Computed values

HSE06 (partly with r²SCAN force constants) + T-matrix and Boltzmann transport gives Na at the Si position (Na_Si) in β-Si₃N₄ (1×10²⁰ cm⁻³ of defects in the -3 charge state, neglecting phonon-carrier scattering) (remark: the same calculation in r2SCAN missed its lab check on dopants that give free carriers; the defect's scattering is probably a little low; this method makes the pure crystal's conductivity far too high) a ⟨τ_ph-def⁻¹⟩ at 2 THz (IFC perturbation only) of 4.3 ns⁻¹, a ⟨τ_ph-def⁻¹⟩ at 3 THz (IFC perturbation only) of 85 ns⁻¹, a ⟨τ_ph-def⁻¹⟩ at 4 THz (IFC perturbation only) of 230 ns⁻¹, a ⟨τ_ph-def⁻¹⟩ at 6 THz (IFC perturbation only) of 290 ns⁻¹, a ⟨τ_ph-def⁻¹⟩ at 8 THz (IFC perturbation only) of 220 ns⁻¹ and a ⟨τ_ph-def⁻¹⟩ at 12 THz (IFC perturbation only) of 180 ns⁻¹.

HSE06 (partly with r²SCAN force constants) + T-matrix predicts that As at the B position (As_B) in zinc-blende BN (neutral charge state) (remark: not checked against measurements; from a small supercell, whose images affect the defect strongly) has a ν_res for phonon scattering of 7.0 THz.

HSE06 on r²SCAN geometries gives a Ga atom (bonded to 4 O; 2.72 Å from the defect) at an O vacancy (charge 0; the missing O was bonded to 1 In, 1 Ga and 1 Zn; nearest metals In at 1.5 Å, Zn at 1.7 Å, Ga at 2.7 Å, Zn at 2.9 Å and Zn at 3.5 Å) in amorphous InGaZnO4 of low density (4.75 g/cm³) (remark: such values missed their lab check; a learned potential made the glass; includes a lasting rearrangement of the glass) a nuclear quadrupole coupling constant C_Q of ⁷¹Ga of 27.2 MHz.

r²SCAN+SOC predicts that orthorhombic BaIrIn₄ (space group #51) (r2SCAN-relaxed structure, b < c < a) has an areal ballistic conductance for transport normal to the (001) plane of 0.193 ×10¹⁵ S/m², an areal ballistic conductance for transport normal to the (100) plane of 0.200 ×10¹⁵ S/m², an areal ballistic conductance for transport normal to the (010) plane of 0.299 ×10¹⁵ S/m², an areal ballistic conductance for transport normal to the (110) plane of 0.290 ×10¹⁵ S/m², an areal ballistic conductance for transport normal to the (101) plane of 0.210 ×10¹⁵ S/m² and an areal ballistic conductance for transport normal to the (011) plane of 0.289 ×10¹⁵ S/m².

r²SCAN with semicore states predicts that an O atom (bonded to 3 In and 1 Ga at 1.89 to 2.61 Å) in a-InGaZnO (In:Ga:Zn = 2:1:1) (defect-free, melt-quenched sample 2) (remark: such values missed their lab check; a learned potential made the glass; the sign means little, as η is near 1) has a ¹⁷O NMR quadrupolar coupling parameter C_Q of -2.79 MHz.

LAK on r²SCAN geometries gives an O atom (neighbours Zn at 1.91 Å (which has 5 O), Zn at 1.94 Å (4 O), In at 2.15 Å (4 O); 2.87 Å from the defect) at an O vacancy (charge +1; the missing O was bonded to 3 In; nearest metals In at 1.5 Å, In at 1.9 Å, In at 3.4 Å, Zn at 3.5 Å and In at 3.5 Å) in amorphous ternary oxide containing indium and zinc in a mole ratio of 2 to 1 (remark: a learned potential made the glass; it may ionize in a larger cell; this form is never the stable one in HSE06) a s-like net spin within the atom's PAW radius of 0.005 electrons and an on-site p spin magnetisation within the PAW radius of 0.059 electrons.

HSE06 gives Cd at the Al position (Cd_Al) in α-Al₂O₃ (space group #167) (overall spin moment 2 μB when the defect charge is +1, 1 μB when it is 0) (remark: such energies were too low in their lab check) a vertical luminescence energy for conduction-band electron capture, initial defect charge +1 of 6.34 eV, a vertical absorption energy for exciting an electron from the defect at charge 0 to the conduction band of 7.93 eV, an E_em for hole capture at q = 0 (vertical, if radiative) of 0.18 eV and a vertical absorption energy for exciting a valence band electron to the defect at charge +1 of 1.78 eV.

PBE0-D3(BJ)//ωB97X-D3(BJ) gives the gas-phase dissociative ionization e⁻ + Si(OMe)3(OtBu) → Si(OMe)2(OtBu)⁺ + OCH3 + 2 e⁻ (remark: not checked against measurements) a thermochemical reaction threshold ΔE(0 K) of 10.92 eV.

r²SCAN on r²SCAN+rVV10 geometries predicts that the reaction Si-H + HF → Si-F + H2 of one molecule with one Si-H bond in hydrogenated amorphous silicon carbonitride (SiCN:H) with 39% H (modelled as Si36N22C28H54) (at one 1.49 Å bond picked for a low transition state, with the attacked Si bonded to 1 H, 2 N and 1 C, and the leaving H to 1 Si) (remark: the same calculation in r2SCAN+rVV10 missed its lab check on reaction energies; the glass is a bond-switching model) has an energy of reaction (referenced to the free gas and pristine glass, with the byproduct desorbed to the gas phase, negative when favorable) of -1.59 eV.

PBE0-D3(BJ) gives the gas-phase reaction MgMeCl → MgCl + Me a R(Mg-C_LG) in the reactant, LG = leaving group of 2.066 angstrom, a total Wiberg-Mayer bond index to the leaving ligand of 0.57, a relaxed force constant of the bond that breaks of 169 N/m, a sum of Bader atomic charges over the leaving ligand in the reactant of -0.74 e and a vertical electronic dissociation energy (unrelaxed fragments) of 301 kJ mol⁻¹.

scalar-relativistic PBE0 predicts that the Li + Ag system (two neutral atoms in free space) (ΔE = E_pair − ΣE_atom, lowest electronic state identified) (remark: not checked against measurements) has a pair potential V(r) at r = 0.8 Å of 69.04 eV, a pair potential V(r) at r = 0.9 Å of 43.33 eV, a pair potential V(r) at r = 1 Å of 27.18 eV, a pair potential V(r) at r = 1.1 Å of 17.11 eV, a pair potential V(r) at r = 1.2 Å of 10.79 eV and a pair potential V(r) at r = 1.3 Å of 6.745 eV.

PBEsol gives the Ruddlesden-Popper phase Sr₂TiO₄ (I4/mmm phase under 0% (001) epitaxial strain, Ruddlesden-Popper aristotype axes chosen so that a ≤ b) (remark: not checked against measurements) a lattice parameter a of 3.872 angstrom, a lattice parameter b of 3.872 angstrom, a lattice parameter c of 12.498 angstrom, a volume per formula unit of 93.69 Å^3 and an average bond angle at anions shared by neighboring octahedra of 180.0 °.

r²SCAN predicts that a random wurtzite Al0.917Y0.083N alloy has a mean Bader charge per Al atom of 2.50 e, a mean Bader charge per Y atom of 1.98 e and a mean Bader charge per N atom of -2.45 e.

HISS predicts that H interstitial near the Si(110) interface with SiO₂ (depth 3.4 Å in Si (interface 2), bonded to 2 Si in charge state +1 and to 1 Si in charge state -1) (remark: one site in one model; its depth differs with its charge; the same calculation in HSE06 missed its lab check) has an effective correlation energy U for defect charge q = 0 of 0.02 eV.

r²SCAN+rVV10//rev-vdW-DF2 predicts that CH₃C adspecies on the Si termination of NiSi₂(111) (remark: the same calculation in rev-vdW-DF2 missed its lab check) has a reaction energy of formation from gaseous CH₄ and gaseous H₂ of 2.86 eV.

ωB97M-V//ωB97X-D3(BJ) gives the gas-phase dissociative electron attachment e⁻ + PhNHMe → Ph⁻ + NHMe (parent molecule: N-methylaniline) (remark: not checked against measurements) a thermochemical reaction threshold ΔE(0 K) of 3.18 eV.

PBE0-D3(BJ) gives the gas-phase reaction SiCp(OMe)3 → SiCp(OMe)2 + OMe (remark: not checked against measurements) a DH_298 (bond dissociation enthalpy) of 476.0 kJ mol⁻¹ and a ΔS of reaction at T = 298 K and p = 1 bar of 181 J/(mol K).

ωB97M-V//ωB97X-D3(BJ) predicts that gaseous IrH(CO)4 (name: tetracarbonylhydridoiridium) has a multiplicity of the most stable spin state of 1.

B2GP-PLYP-D3(BJ)//ωB97X-D3(BJ) gives the POI⁺ + I + 2e⁻ channel in electron ionization of gaseous POI₂ (remark: not checked against measurements) a thermochemical reaction threshold ΔE(0 K) of 10.21 eV.

r²SCAN+rVV10 predicts that tricarbonyl(trimethylenemethane)ruthenium adsorbed on a full inhibitor layer of trimethoxy(propyl)silane (bound by Si(nPr)(OMe)3 → SiC5H13O2* + CH2O* + ½ H2; 2.0 per nm²), less one molecule per cell, on clean Mo(110) (1.54 nm² supercell) (remark: not checked against measurements; the adsorbed molecule has taken so much charge that it has all but reacted) has a molecular ΔE_ads (negative for binding) of -5.48 eV.

RPBE gives a monovacancy (V_Co) in cubic Co (space group #225) (remark: this method missed its lab check) a triply degenerate eigenvalue of the elastic dipole tensor (> 0 for dilatation of the crystal) of -4.0 eV.

RPBE on rescaled rev-vdW-DF2 geometries gives a single hafnium solute atom on a substitutional site 4.2 Å below the (0001) surface of ruthenium (remark: the same calculation in rev-vdW-DF2 missed its lab check on pure metals) a substitutional energy of Hf at the Ru site (μ_Hf and μ_Ru from the pure solids) of -0.50 eV.

one-shot HSE06 on r²SCAN+rVV10 orbitals and geometries gives an m-ZrO₂ (-101) slab in vacuum (P21/c, 8 cation layers) (oxygen replaced with nitrogen on both faces, 1 × (3 out, 2 in) per face per 35 Å² cell) (remark: not checked against measurements) a surface energy (mean of both faces, relative to the crystal and free NH3 and H2O at 0 K) of 3.16 J/m^2, a ΔE vs. bulk m-phase (P21/c) and free NH₃ and H₂O at 0 K of 872.3 meV per cation, an oxygen-to-nitrogen exchange reaction energy of the bare film with NH₃, evolving H₂O, per 3 O replaced by 2 N (negative when favoured) of 3.959 eV and a Δ(E_vac − E_VBM) relative to the bare film (bulk VBM, mean of the two faces) of 0.24 eV.

scalar-relativistic r²SCAN gives the V + Zr system (two neutral atoms in free space) (ΔE = E_pair − ΣE_atom, lowest electronic state identified) (remark: not checked against measurements) a pair potential V(r) at r = 0.6 Å of 882.6 eV, a pair potential V(r) at r = 0.7 Å of 520.9 eV and a pair potential V(r) at r = 0.8 Å of 302.9 eV.

r²SCAN+rVV10 gives the reaction HfCl4 → HfCl3* + Cl* at a full inhibitor layer of CF3COOH (bound by CF3COOH → C2OF3* + O* + ½ H2; 3.4 per nm²), less one molecule per cell, on clean W(110) (1.48 nm² supercell) (remark: not checked against measurements; an unconfirmed saddle) an apparent activation energy relative to the separated reactants of -1.83 eV and an increase in TS energy caused by the inhibitor, relative to the uninhibited surface, each at its best site of 1.19 eV.

r²SCAN gives interstitial Mg in a bond-switching model of normal-density amorphous SiO₂ (charge 0 e, most stable site in each amorphous cell, cell-averaged) (remark: not checked against measurements; the glass is a bond-switching model) a heat of solution relative to bulk Mg of 0.55 eV and a solution energy relative to a free Mg atom of -1.16 eV.

PBE0-D3(BJ)//ωB97X-D3(BJ) gives the gas-phase dissociative electron attachment e⁻ + SiCl3(dmp) → SiCl2(dmp) + Cl⁻ (dmp: 3-dimethylaminopropyl) (remark: not checked against measurements) a thermochemical reaction threshold ΔE(0 K) of 0.85 eV.

B3LYP-D4/C-PCM with 12 explicit outer waters gives the uncharged aqueous species [B(H₂PO₄)(OH)₂(H₂O)] (tetrahedral, singlet, ligand bound by 1 phosphoryl O, protonated at phosphoryl O ×2; ligand, in any protonation state: phosphate) a mean coordination bond length ⟨B–O(phosphoryl)⟩ of 1.497 angstrom, a mean bond length ⟨B–OH⟩ of 1.429 angstrom, a d_avg(B–OH₂) of 1.565 angstrom, a hydrogen-bond number N_HB (donor: solute, acceptor: outer waters) of 6 and a number of H-bonds accepted by the solute from the outer waters of 7.

r²SCAN+rVV10 gives wurtzite AlN with Zn on 16.7% of the cation sites and Si on 16.7% of the cation sites ((0001) film at +2% biaxial strain, one quasi-random Al32Zn8Si8N48 cell) a mean Born effective charge of Al, ⊥ c of 2.59 e, a mean Z*_33 of Al (3 ∥ c) of 2.76 e, a mean Born effective charge of Zn, ⊥ c of 1.84 e, a mean Z*_33 of Zn (3 ∥ c) of 1.95 e, a mean Born effective charge of Si, ⊥ c of 3.13 e and a mean Z*_33 of Si (3 ∥ c) of 3.20 e.

PBEsol + Landauer transport predicts that Sn replacing Ti at the (011) twin boundary of C54-type TiSi₂ (coverage of 0.88 solute atoms per nm², with c the longest axis and a the shortest) (remark: the same calculation in r2SCAN missed its lab check on pure metals' clean boundaries; may not be converged) has an excess specific resistance relative to the clean boundary of 0.409 fΩ m², a RA product of 1.19 fΩ m², a mean probability of electron backscattering at the interface of 42.2 % and an area-normalized Landauer conductance of 0.3536 ×10¹⁵ S/m².

ωB97M-V/SMD//B3LYP-D4 with 12 explicit outer waters gives the uncharged aqueous species [Ru(OH)₂(H₂O)₄] (octahedral, spin multiplicity 1) a mean total outer-water charge ⟨Q_IAO⟩ of -0.14 e.

optB88-vdW//rev-vdW-DF2 predicts that the reaction Sc(Me-amd)3* + H* → Sc(Me-amd)2* + HMe-amd* on Al/Sc-terminated Al3Sc(111) (HMe-amd: N,N'-dimethylacetamidine, Me-amd: N,N'-dimethylacetamidinate) (remark: the same calculation in rev-vdW-DF2 missed its lab check; the saddle is only one stage's, and another may be higher; DFT didn't follow the whole path) has a transition-state energy relative to the separately adsorbed reactants of 1.36 eV.